Q: What does PBE+D3(BJ) give for WMoS3Se (P3m1) (+2.4% biaxial strain in the (0001) plane)?
A: The electron effective mass is 0.42 m0.

Q: What does DFT (r2SCAN) give for a sheet of GeBiScTe4 (remark: doubtful)?
A: The ionization energy is 6.02 eV.

Task: estimate the DFT (PBE) result for hexagonal ordered W0.5Mo0.5Co3 (#187) (-0.8% biaxial strain in the (11-20) plane).
Answer: total magnetic moment per atom 0.22 Bohr magnetons per atom

Q: What does PET-OMAD-S (machine-learned potential) give for rhombohedral ordered GaP0.25As0.75 (#160) (-3% uniaxial strain along [0001])?
A: The average volume per atom is 21.6 A^3/atom.

Task: estimate the DFT (r2SCAN) result for monoclinic silver carbonate (-0.8% uniaxial strain along [010]).
Answer: ΔE vs. the undeformed cell 0.271 meV/atom and uniaxial stress (tension positive) -0.768 GPa

Task: estimate the PET-OMAD-S (machine-learned potential) result for cubic TiTaRuCu (#216).
Answer: lowest Γ-point phonon frequency excluding acoustic modes (imaginary reported as negative) 90.58 cm⁻¹

Task: estimate the DFT (PBE) result for cubic CdZnIn4O8 (#216) (remark: doubtful: it includes the strain energy of another functional's geometry).
Answer: formation energy -1.41 eV/atom

Task: estimate the EAM (force field) result for Ti3Ta2Al11 (P4mm) (+2.4% uniaxial strain along [100]).
Answer: ΔE vs. the undeformed cell -0.601 meV/atom and uniaxial stress (tension positive) -0.609 GPa

Task: estimate the MACE-MPA-0 (machine-learned potential) result for monoclinic Ga2B2AsSb3 (#6) (remark: without LO-TO splitting).
Answer: highest-frequency Γ mode without LO–TO splitting 443 cm⁻¹

Q: What does DFT (PBEsol) give for rhombohedral Ta5NbN6 (#146) (at 3 GPa)?
A: The relative volume change is -1.161 %.

Q: What does hybrid DFT (HSE06) give for a sheet of vanadium disulfide (+1% biaxial strain in its plane)?
A: The E_vac − E_CBM is 5.92 eV.

Q: What does DFT (r2SCAN) give for orthorhombic Pb2LaNbO6 (#25)?
A: The average volume per atom is 17.5 A^3/atom.